Simulation summary

- intermetallic Ba3Ag2Sn9 (Immm): r2SCAN Sn–Sn nearest-neighbor distance 2.93 angstrom, shortest Ag–Sn distance 2.95 angstrom, shortest Ba–Sn distance 3.47 angstrom
- Nb3B2S (P63/mmc): r2SCAN shortest Nb–B distance 2.25 angstrom, shortest Nb–S distance 2.60 angstrom
- Ca2Bi2O2Se3 (C2/m): r2SCAN shortest Bi–O distance 2.11 angstrom, shortest Ca–O distance 2.32 angstrom, shortest Bi–Se distance 2.87 angstrom
- RbPuGeS4 (P-1): r2SCAN+rVV10 shortest Ge–S distance 2.19 angstrom, shortest Pu–S distance 2.83 angstrom, shortest Rb–S distance 3.27 angstrom
- intermetallic Ag3Zn4 (Immm): r2SCAN Zn–Zn nearest-neighbor distance 2.68 angstrom, shortest Ag–Zn distance 2.73 angstrom
- Mg4Ir7Si6 (Im-3m): r2SCAN shortest Ir–Si distance 2.48 angstrom, shortest Mg–Ir distance 2.81 angstrom
- thallium chromium telluride (Tl2Cr3Te6) (C2/m): r2SCAN+rVV10 shortest Cr–Te distance 2.73 angstrom, shortest Tl–Te distance 3.33 angstrom
- CaCu3V4O12 (R-3): r2SCAN+U shortest V–O distance 1.87 angstrom, shortest Cu–O distance 1.95 angstrom, shortest Ca–O distance 2.55 angstrom
- calcium cobalt boride (CaCoB4) (Pbam): r2SCAN B–B nearest-neighbor distance 1.68 angstrom, shortest Co–B distance 2.15 angstrom, shortest Ca–B distance 2.57 angstrom
- potassium sodium indium bromide (KNaIn2Br4) (P2/m): r2SCAN+rVV10 shortest Na–Br distance 3.04 angstrom, shortest K–Br distance 3.18 angstrom, shortest In–Br distance 3.24 angstrom
- LaGeO3Cl (C2/m): r2SCAN shortest Ge–O distance 1.83 angstrom, shortest La–O distance 2.28 angstrom, shortest La–Cl distance 3.03 angstrom
- meridianiite-type MgCrO4·11H2O: r2SCAN+rVV10 shortest O–H distance 0.97 angstrom, shortest Cr–O distance 1.63 angstrom, shortest Mg–O distance 2.03 angstrom
- calcium beryllium osmium oxide (CaBeOsO5) (C2/c): r2SCAN shortest Be–O distance 1.63 angstrom, shortest Os–O distance 1.89 angstrom, shortest Ca–O distance 2.28 angstrom
- rubidium barium plutonium oxide (Rb4BaPu3O12) (Im-3m): r2SCAN shortest Pu–O distance 1.87 angstrom, shortest Ba–O distance 2.53 angstrom, shortest Rb–O distance 3.11 angstrom
- intermetallic AuZn2 (I4/mmm): r2SCAN Zn–Zn nearest-neighbor distance 2.71 angstrom, shortest Au–Zn distance 2.72 angstrom
- C22H34CoN2O20Zn (P-1): r2SCAN+U+rVV10 shortest Zn–O distance 2.06 angstrom
- actinium copper antimonide (AcCuSb2) (P4/nmm): r2SCAN+rVV10 shortest Cu–Sb distance 2.66 angstrom, Sb–Sb nearest-neighbor distance 3.13 angstrom, shortest Ac–Sb distance 3.36 angstrom
- CaY2AgAu2In3 (Amm2): r2SCAN shortest Ag–In distance 2.82 angstrom, shortest Au–In distance 2.91 angstrom, shortest Y–Au distance 3.05 angstrom, shortest Ca–Au distance 3.11 angstrom
- lithium silver chloride (LiAgCl2) (P-4m2): r2SCAN shortest Li–Cl distance 2.37 angstrom, shortest Ag–Cl distance 2.59 angstrom
- TaCoAs (P-62m): r2SCAN shortest Co–As distance 2.33 angstrom, shortest Ta–As distance 2.54 angstrom
- LiInTeSe (I2_12_12_1): r2SCAN+rVV10 shortest Li–Se distance 2.55 angstrom, shortest In–Se distance 2.62 angstrom, shortest Li–Te distance 2.74 angstrom
- intermetallic V2Ni6Rh (C2/m): r2SCAN shortest V–Ni distance 2.45 angstrom, Ni–Ni nearest-neighbor distance 2.46 angstrom, shortest Ni–Rh distance 2.53 angstrom
- intermetallic La3Pd4Ag2 (C2/m): r2SCAN shortest Pd–Ag distance 2.70 angstrom, shortest La–Pd distance 2.98 angstrom
- Cs2OsI2Cl4 (I4/mmm): r2SCAN+rVV10 shortest Os–Cl distance 2.34 angstrom, shortest Os–I distance 2.71 angstrom, shortest Cs–Cl distance 3.70 angstrom